Calculations on Te_Sc in scandium carbide Sc4C3 [I-43d, cubic] (1 in 16) with r2SCAN yield a substitution energy of 4.8 eV.
With LDA, we obtain for BiSnCsI4Br2 [Cc, monoclinic] (remark: doubtful: it includes the strain energy of another functional's geometry) an excess enthalpy over a mechanical mixture of P-31c CsSnBiBr6 and P-31c CsSnBiI6 of -11.29 meV per atom.
Calculations on Cr_B in AgBC4N4 [P-43m, cubic] (1 in 4) with r2SCAN yield a lattice constant a of 5.848 Å, a ⟨dNN⟩ (dopant site, 4-fold coordination) of 1.988 Å and a relative variation of the volume per atom of 5.530 %.
Calculations on Zn_Ir in Cu3Au-type Ir3Nb (1 in 24) with PBEsol yield a density of states within about 0.4 eV of the Fermi energy of 0.431 states/eV per atom.
With HSEsol, we obtain for the (001) surface of SrPtH4 [Immm] (14.0 Å film) a valence band maximum below the vacuum level of 6.7 eV.
Calculations on the In-Au-Bi compound InAu2Bi [Pm, monoclinic] with BEEF-vdW yield a density of states within about 0.4 eV of the Fermi energy of 0.389 states/eV per atom.
With PBEsol, we obtain for the (10-10) face of magnesium palladium antimonide Mg2Pd3Sb [P-3m1, trigonal] (7.8 Å film) a work function Φ of 4.3 eV.
With r2SCAN, we obtain for Cu3AsSe4 [I-42m] a density of states within about 0.4 eV of the Fermi energy of 0.347 states/eV per atom.